Computed values

Task: estimate the DFT-HSE06 result for MnCu2SiS4 in I-42m, tetragonal.
Answer: calculated bandgap 2.24 eV

Task: estimate the DFT-PBEsol result for Co2AgCu in I4/mmm.
Answer: density of states within about 0.4 eV of the Fermi energy 1.134 states/eV per atom, spin polarization ratio near the Fermi energy -73.18 % and largest atomic spin magnetic moment 1.731 Bohr magnetons